First-principles data

gaseous Ru(CO)4, 10 Pa in 100 Pa of N2; unimolecular rate theory on r²SCAN-D4//PBE0-D3(BJ) (remark: the same calculation in ωB97M-V missed its lab check on main-group rates; faster routes may be missing); log10(k_max / s⁻¹) for total one-step unimolecular decomposition at 100 °C, with k_max an upper bound: -3.7; log10(k_max / s⁻¹) for total one-step unimolecular decomposition at 200 °C, with k_max an upper bound: 1.1; log10(k_max / s⁻¹) for total one-step unimolecular decomposition at 300 °C, with k_max an upper bound: 4.1; log10(k_max / s⁻¹) for total one-step unimolecular decomposition at 400 °C, with k_max an upper bound: 5.4; temperature where the upper bound to the summed rate of one-step unimolecular decomposition pathways equals 0.01 s⁻¹: 130 °C
clean Si(001)-2×1 at an in-plane strain of −3.0%, reaction Te (adatom) + Si (top layer) → Te (top layer) + Si (adatom) (an adatom's exchange into the top layer), lateral cell area of 2.22 nm²; RPBE//r²SCAN+rVV10 (remark: not checked against measurements); E_rxn: 0.96 eV; reaction energy to the product, at the best site found: 0.45 eV
ZnInGaO4 (IGZO) (R3m), substitutional Pb on the In site (Pb_In); HSE06; nearest-neighbour Pb–O distance, charge state +1: 2.17 Å; off-centre displacement of the Pb atom at charge +1: 0.01 Å; nearest-neighbour Pb–O distance, charge state -1: 2.41 Å; off-centre displacement of the Pb atom at charge -1: 0.22 Å
gas-phase ion-pair formation e⁻ + BH(OiPr) → BH⁻ + OiPr⁺ (rearranged) + e⁻; B2GP-PLYP-D3(BJ)//ωB97X-D3(BJ) (remark: not checked against measurements); minimum energy thermochemically required for the reaction at 0 K: 10.74 eV